{"formula": "zinc gallate spinel", "xc": "PBE+D3", "remark": "the highest of several", "LO phonon at Γ [cm⁻¹]": 638}